{"compound": "trigonal In3Ga2AlP6", "space_group": "P3m1, no. 156", "system": "under biaxial strain of -1.2% in the (0001) plane", "method": "DFT-PBEsol", "ΔE vs. the undeformed cell [meV/atom]": 3.395, "average in-plane stress (tensile positive) [GPa]": -1.958}
{"compound": "cubic VAg3", "space_group": "Pm-3m, no. 221", "system": "-1% uniaxial strain parallel to [111]", "method": "MACE-MPA-0 (machine-learned potential)", "ΔE vs. the undeformed cell [meV/atom]": 0.545, "uniaxial tensile stress (negative in compression) [GPa]": -0.993}
{"compound": "Ga3Al3NAs5", "space_group": "Pm", "system": "-2.4% uniaxial strain along [001]", "method": "PET-MAD-S 1.6 (machine-learned potential)", "ΔE vs. the undeformed cell [meV/atom]": 4.980, "uniaxial tensile stress (negative in compression) [GPa]": -3.252}
{"compound": "hexagonal BaMoS3", "space_group": "P63/mmc, no. 194", "system": "under biaxial strain of +0.8% in the (11-20) plane", "method": "SevenNet-l3i5 (machine-learned potential)", "ΔE vs. the undeformed cell [meV/atom]": 0.748, "average in-plane stress (tensile positive) [GPa]": 0.641}
{"compound": "Al4TeSe2S", "space_group": "P3m1", "system": "+0.75% shear strain between [1-100] and [0001]", "method": "PET-OMAD-S+D3(BJ) (machine-learned potential)", "ΔE vs. the undeformed cell [meV/atom]": 0.020, "τ_shear [GPa]": 0.064}
{"compound": "LaTi3Si4", "space_group": "Pm", "system": "-3.6% biaxial strain in the (010) plane, other dimensions held", "method": "MACE-MPA-0 (machine-learned potential)", "ΔE vs. the undeformed cell [meV/atom]": 39.34, "average in-plane stress (tensile positive) [GPa]": -11.00}
{"compound": "BiSbTe3", "space_group": "R-3m", "system": "-1.5% uniaxial strain along [1-100]", "method": "PET-OMAD-S+D3(BJ) (machine-learned potential)", "ΔE vs. the undeformed cell [meV/atom]": 0.699, "uniaxial tensile stress (negative in compression) [GPa]": -0.464}
{"compound": "cotunnite hafnium(IV) oxide", "space_group": "Pnma, no. 62", "system": "under biaxial strain of +1% in the (010) plane", "method": "DFT-PBE", "ΔE vs. the undeformed cell [meV/atom]": 2.718, "average in-plane stress (tensile positive) [GPa]": 4.658}
{"compound": "Ni3Fe", "space_group": "Pmmn", "system": "+3% biaxial strain in the (001) plane, other dimensions held", "method": "PET-OMat-S (machine-learned potential)", "ΔE vs. the undeformed cell [meV/atom]": 24.10, "average in-plane stress (tensile positive) [GPa]": 11.01}
{"compound": "tetragonal La2NiLiSb4", "space_group": "P-4m2, no. 115", "system": "under biaxial strain of +1% in the (100) plane", "method": "MACE-MPA-0 (machine-learned potential)", "ΔE vs. the undeformed cell [meV/atom]": 1.701, "average in-plane stress (tensile positive) [GPa]": 1.058}
{"compound": "orthorhombic YSc2InN4", "space_group": "Pmm2, no. 25", "system": "under biaxial strain of -2% in the (001) plane", "method": "PET-OMAD-S (machine-learned potential)", "ΔE vs. the undeformed cell [meV/atom]": 12.27, "average in-plane stress (tensile positive) [GPa]": -8.215}
{"compound": "orthorhombic ZrTi9Ge6", "space_group": "Amm2, no. 38", "system": "under biaxial strain of +1.6% in the (010) plane", "method": "PET-OMat-S (machine-learned potential)", "ΔE vs. the undeformed cell [meV/atom]": 5.616, "average in-plane stress (tensile positive) [GPa]": 3.291}
{"compound": "Ta2WC3", "space_group": "C2/m", "system": "-1.2% uniaxial strain along [010]", "method": "DFT-PBEsol", "remark": "doubtful", "ΔE vs. the undeformed cell [meV/atom]": 2.286}
{"compound": "monoclinic SnGe2Si3N8", "space_group": "Pm, no. 6", "system": "+2% uniaxial strain parallel to [001]", "method": "DFT-PBE", "ΔE vs. the undeformed cell [meV/atom]": 3.392, "uniaxial tensile stress (negative in compression) [GPa]": 4.517}
{"compound": "hexagonal germanium(IV) oxide", "system": "under biaxial strain of -2% in the (10-10) plane", "method": "rigid-ion Morse (force field)", "ΔE vs. the undeformed cell [meV/atom]": 1.422, "average in-plane stress (tensile positive) [GPa]": -0.732}
{"compound": "monoclinic CoNiGeSi", "space_group": "P21, no. 4", "system": "+2% uniaxial strain parallel to [010]", "method": "PET-MAD-S 1.6 (machine-learned potential)", "ΔE vs. the undeformed cell [meV/atom]": 2.012, "uniaxial tensile stress (negative in compression) [GPa]": 2.742}